r2SCAN+rVV10 predicts that a surface C atom (bonded to 3 C, and to Mo of the adsorbate; level with the adsorbate-free surface's top heavy atom; one of 2 alike) beside intact adsorbed MoO2Cl2 on unpassivated diamond (100) 2×1 with symmetric dimers (surface concentration Γ = 0.99 nm⁻²) (remark: partly dissociated, with a bond stretched by over 18%) has a smallest bond length d(C–C) of 1.51 Å, a maximum C–C bond length of 1.52 Å and a C(surface)-Mo(adsorbate) bond distance of 2.08 Å.